compound	space group	functional	field gradient Vzz (Sr) [×10²¹ V/m²]	field gradient's asymmetry (Sr)	quadrupole coupling size (Sr) [MHz]	highest NQR line (Sr) [MHz]	field gradient Vzz (Ni) [×10²¹ V/m²]	field gradient Vzz (Fe) [×10²¹ V/m²]
Sr4NiFe3O12	Im-3m, no. 229	r2SCAN+U	-0.48	0.00	3.53	0.589	0.00	-2.11